DFT results

PET-OMat-S (machine-learned potential) predicts that monoclinic In2GaP3 [#8] has a Voigt–Reuss–Hill shear modulus of 35.45 GPa, an isotropic Young's modulus in the Voigt–Reuss–Hill (VRH) scheme of 89.41 GPa, a Poisson's ratio ν_H in the Hill approximation of 0.261 and a Vickers hardness (empirical model) of 5.352 GPa. PET-OMat-S (machine-learned potential) gives hexagonal Co3Cu [#187] a Voigt–Reuss–Hill shear modulus of 76.86 GPa, an isotropic Young's modulus in the Voigt–Reuss–Hill (VRH) scheme of 200.0 GPa, a stiffness matrix element C11 of 291.8 GPa, a stiffness matrix element C12 of 134.4 GPa, a stiffness matrix element C13 of 85.77 GPa and a stiffness matrix element C33 of 311.4 GPa. PET-OMAD-S (machine-learned potential) predicts that trigonal Pt7ZnCu [#149] has a Voigt–Reuss–Hill shear modulus of 71.01 GPa, an isotropic Young's modulus in the Voigt–Reuss–Hill (VRH) scheme of 193.7 GPa, an ω_max(Γ) of the simulation cell of 200.6 cm^-1, a mixing energy relative to Pt7Cu2 and Pt7Zn2 in the P-31m structure of -10.16 meV per atom, a Poisson's ratio ν_H in the Hill approximation of 0.364 and a longitudinal wave velocity of the polycrystalline aggregate of 4.171 km s⁻¹. PET-MAD-S 1.6 (machine-learned potential) gives tetragonal BeZnSiGeAs4 [#82] a Voigt–Reuss–Hill shear modulus of 48.42 GPa, an isotropic Young's modulus in the Voigt–Reuss–Hill (VRH) scheme of 118.3 GPa, a stiffness matrix element C11 of 115.1 GPa, a stiffness matrix element C12 of 48.14 GPa, a stiffness matrix element C13 of 48.52 GPa and a stiffness matrix element C33 of 116.1 GPa. SevenNet-l3i5 (machine-learned potential) predicts that monoclinic RbMn3Cr2S8 [#12] has a Voigt–Reuss–Hill shear modulus of 24.76 GPa, an isotropic Young's modulus in the Voigt–Reuss–Hill (VRH) scheme of 47.73 GPa, an ω_max(Γ) of the simulation cell of 321.8 cm^-1, a mixing energy relative to RbCr5S8 and RbMn5S8 in the C2/m structure of 5.058 meV per atom, a Poisson's ratio ν_H in the Hill approximation of -0.036 and a longitudinal wave velocity of the polycrystalline aggregate of 3.501 km s⁻¹. PET-OMat-S (machine-learned potential) gives hexagonal V4GeSiN2 [#187] a Voigt–Reuss–Hill shear modulus of 97.13 GPa, an isotropic Young's modulus in the Voigt–Reuss–Hill (VRH) scheme of 248.7 GPa, a stiffness matrix element C11 of 287.9 GPa, a stiffness matrix element C12 of 121.2 GPa, a stiffness matrix element C13 of 143.8 GPa and a stiffness matrix element C33 of 310.3 GPa. r²SCAN predicts that orthorhombic Ga2Al2P3As [#35] has a Voigt–Reuss–Hill shear modulus of 52.63 GPa, an isotropic Young's modulus in the Voigt–Reuss–Hill (VRH) scheme of 131.1 GPa, a Poisson's ratio ν_H in the Hill approximation of 0.246, a Vickers hardness (empirical model) of 7.947 GPa, a longitudinal wave velocity of the polycrystalline aggregate of 6.604 km s⁻¹ and a polycrystalline transverse sound velocity of 3.834 km s⁻¹. SevenNet-l3i5 (machine-learned potential) gives rhombohedral Co3Ni [#166] a Voigt–Reuss–Hill shear modulus of 84.50 GPa, an isotropic Young's modulus in the Voigt–Reuss–Hill (VRH) scheme of 216.8 GPa, a stiffness matrix element C11 of 335.3 GPa, a stiffness matrix element C12 of 125.0 GPa, a stiffness matrix element C13 of 67.37 GPa and a stiffness matrix element C33 of 312.4 GPa. PET-OMat-S (machine-learned potential) gives Ta3NbSn8 [P422] a Voigt–Reuss–Hill shear modulus of 40.54 GPa, an isotropic Young's modulus in the Voigt–Reuss–Hill (VRH) scheme of 105.0 GPa, an ω_max(Γ) of the simulation cell of 227.2 cm^-1, a mixing energy relative to TaSn2 and NbSn2 in the I4/mcm structure of 2.252 meV per atom, a Poisson's ratio ν_H in the Hill approximation of 0.294 and a longitudinal wave velocity of the polycrystalline aggregate of 3.809 km s⁻¹. GAM gives tetragonal CdSnSb2 [#122] a Voigt–Reuss–Hill shear modulus of 16.88 GPa, an isotropic Young's modulus in the Voigt–Reuss–Hill (VRH) scheme of 42.70 GPa, a stiffness matrix element C11 of 45.70 GPa, a stiffness matrix element C12 of 22.29 GPa, a stiffness matrix element C13 of 22.81 GPa and a stiffness matrix element C33 of 45.32 GPa. PET-OMat-S (machine-learned potential) predicts that orthorhombic Sr4Cu4BiSb3 [#44] has a Voigt–Reuss–Hill shear modulus of 30.26 GPa, an isotropic Young's modulus in the Voigt–Reuss–Hill (VRH) scheme of 74.08 GPa, an ω_max(Γ) of the simulation cell of 179.9 cm^-1, a mixing energy relative to SrCuBi and SrCuSb in the P63/mmc structure of 2.787 meV per atom, a Poisson's ratio ν_H in the Hill approximation of 0.224 and a longitudinal wave velocity of the polycrystalline aggregate of 3.743 km s⁻¹. MACE-MPA-0 (machine-learned potential) predicts that tetragonal Al4SnGeTe2 [#82] has a Voigt–Reuss–Hill shear modulus of 19.66 GPa, an isotropic Young's modulus in the Voigt–Reuss–Hill (VRH) scheme of 51.94 GPa, an ω_max(Γ) of the simulation cell of 309.6 cm^-1, a mixing energy relative to Al2GeTe and Al2SnTe in the I-42d structure of 0.188 meV per atom, a Poisson's ratio ν_H in the Hill approximation of 0.321 and a longitudinal wave velocity of the polycrystalline aggregate of 4.331 km s⁻¹. GGA-PBEsol gives K2NaIrH6 [Fm-3m] a Voigt–Reuss–Hill shear modulus of 20.71 GPa, an isotropic Young's modulus in the Voigt–Reuss–Hill (VRH) scheme of 51.09 GPa, a stiffness matrix element C11 of 52.51 GPa, a stiffness matrix element C12 of 21.61 GPa and a stiffness matrix element C44 of 25.20 GPa. PET-OMat-S (machine-learned potential) predicts that tetragonal PtCoCu2Al4 [#139] has a Voigt–Reuss–Hill shear modulus of 39.29 GPa, an isotropic Young's modulus in the Voigt–Reuss–Hill (VRH) scheme of 108.0 GPa, an ω_max(Γ) of the simulation cell of 348.1 cm^-1, a mixing energy relative to PtCu3Al4 and PtCo3Al4 in the Im-3m structure of -4.304 meV per atom and a Poisson's ratio ν_H in the Hill approximation of 0.375. PET-MAD-S 1.6+D3(BJ) (machine-learned potential) predicts that In2Ga2AsSb3 [Amm2] has a Voigt–Reuss–Hill shear modulus of 24.96 GPa, an isotropic Young's modulus in the Voigt–Reuss–Hill (VRH) scheme of 64.08 GPa, a Poisson's ratio ν_H in the Hill approximation of 0.284 and a Vickers hardness (empirical model) of 3.768 GPa. GGA-PBEsol gives KGeF3 [P21/m] a Voigt–Reuss–Hill shear modulus of 8.00 GPa, an isotropic Young's modulus in the Voigt–Reuss–Hill (VRH) scheme of 20.15 GPa, a Poisson's ratio ν_H in the Hill approximation of 0.259, a longitudinal wave velocity of the polycrystalline aggregate of 2.824 km s⁻¹ and a polycrystalline transverse sound velocity of 1.611 km s⁻¹. PET-OMAD-S (machine-learned potential) gives trigonal Pb3Sn3S2Se4 [#164] a Voigt–Reuss–Hill shear modulus of 23.23 GPa, an isotropic Young's modulus in the Voigt–Reuss–Hill (VRH) scheme of 60.70 GPa, a stiffness matrix element C11 of 83.45 GPa, a stiffness matrix element C12 of 29.14 GPa, a stiffness matrix element C13 of 45.00 GPa and a stiffness matrix element C33 of 66.07 GPa. GGA-PBEsol gives orthorhombic Cd4STe3 [#31] a Voigt–Reuss–Hill shear modulus of 14.44 GPa, an isotropic Young's modulus in the Voigt–Reuss–Hill (VRH) scheme of 39.16 GPa and a Poisson's ratio ν_H in the Hill approximation of 0.356. MACE-MPA-0 (machine-learned potential) gives tetragonal CrRh [#123] a Voigt–Reuss–Hill shear modulus of 125.7 GPa, an isotropic Young's modulus in the Voigt–Reuss–Hill (VRH) scheme of 307.3 GPa, a stiffness matrix element C11 of 353.0 GPa, a stiffness matrix element C12 of 31.04 GPa, a stiffness matrix element C13 of 139.6 GPa and a stiffness matrix element C33 of 360.0 GPa. GGA-PBEsol gives Ca6SnSiO2 [Fm-3m] a Voigt–Reuss–Hill shear modulus of 51.97 GPa, an isotropic Young's modulus in the Voigt–Reuss–Hill (VRH) scheme of 122.1 GPa, an ω_max(Γ) of the simulation cell of 371.3 cm^-1, a mixing energy relative to Ca3SiO and Ca3SnO in the Imma structure of 6.175 meV per atom, a Poisson's ratio ν_H in the Hill approximation of 0.175 and a longitudinal wave velocity of the polycrystalline aggregate of 6.318 km s⁻¹. SevenNet-l3i5 (machine-learned potential) gives triclinic Fe4P2O11 [#2] (remark: not the ground state) a Voigt–Reuss–Hill shear modulus of 60.46 GPa, an isotropic Young's modulus in the Voigt–Reuss–Hill (VRH) scheme of 154.9 GPa, an ω_max(Γ) of the simulation cell of 1008 cm^-1, a Poisson's ratio ν_H in the Hill approximation of 0.281, a longitudinal wave velocity of the polycrystalline aggregate of 6.987 km s⁻¹ and a polycrystalline transverse sound velocity of 3.857 km s⁻¹. GGA-PBEsol predicts that monoclinic CsFeI2Br [#12] has a Voigt–Reuss–Hill shear modulus of 3.28 GPa, an isotropic Young's modulus in the Voigt–Reuss–Hill (VRH) scheme of 8.67 GPa, an ω_max(Γ) of the simulation cell of 259.0 cm^-1, a largest on-site spin moment of 3.272 μ_B, a Poisson's ratio ν_H in the Hill approximation of 0.321 and a longitudinal wave velocity of the polycrystalline aggregate of 1.687 km s⁻¹. MACE-MPA-0 (machine-learned potential) gives monoclinic FePdNi4 [#12] a Voigt–Reuss–Hill shear modulus of 85.32 GPa, an isotropic Young's modulus in the Voigt–Reuss–Hill (VRH) scheme of 222.8 GPa, a Poisson's ratio ν_H in the Hill approximation of 0.306, a longitudinal wave velocity of the polycrystalline aggregate of 5.752 km s⁻¹, a polycrystalline transverse sound velocity of 3.043 km s⁻¹ and an elastic Debye temperature θ_D of 443.2 K. PET-MAD-S 1.6 (machine-learned potential) gives monoclinic K2MgZrS4 [#10] a Voigt–Reuss–Hill shear modulus of 31.33 GPa, an isotropic Young's modulus in the Voigt–Reuss–Hill (VRH) scheme of 77.89 GPa, a Poisson's ratio ν_H in the Hill approximation of 0.243, a longitudinal wave velocity of the polycrystalline aggregate of 5.641 km s⁻¹, a polycrystalline transverse sound velocity of 3.286 km s⁻¹ and an elastic Debye temperature θ_D of 381.4 K.